[r²SCAN] YNb6Sn6 (P6/mmm), (10-11) face: specific surface energy = 1.59 J/m2
[r²SCAN] Pd2CuCd (I4/mmm): bulk modulus K = 146 GPa
[Boltzmann equation in r2SCAN, with Ta's mass set to 92.9] BaTa2O6 (Cmcm), temperature: 300, mass of: Ta, mass: 92.9: wave-like tunneling fraction of the lattice thermal conductivity at 300 K from the Boltzmann transport equation in r2SCAN with the mass of one element altered = 30.75 %, 4-phonon to total scattering rate ratio τ_4ph⁻¹/τ_tot⁻¹ for heat-carrying modes with one element's mass rescaled (phonon BTE, r2SCAN, 300 K) = 9.6 %, phonon MFP at 50% κL accumulation at 300 K from the r2SCAN BTE with the atomic mass of one element modified = 5.0 nm, lattice thermal conductivity along the a axis at 300 K from the Boltzmann transport equation in r2SCAN with the atomic mass of one element changed = 4.83 W m-1 K-1, b-direction κph at 300 K from the Peierls–Boltzmann equation at the r²SCAN level, with one element assigned a different atomic mass = 1.74 W m-1 K-1, κph ∥ c (300 K, phonon BTE, DFT-r2SCAN, modified mass for one element) = 1.70 W m-1 K-1
[r²SCAN] MgZrSb (I4/mmm), (001) face: work function Φ = 3.50 eV